Simulation summary

At the r²SCAN+rVV10 level, the etch step (*Si)2SiF2 → the surface without it + SiF2(g) (SiF2 leaving; once the site has reacted with 1 F2) on Si(111):F with one F per top Si (1.15 nm² surface cell) (remark: an adsorbed atom starts beneath the surface) shows a zero-point vibrational energy correction to the activation barrier of -0.09 eV.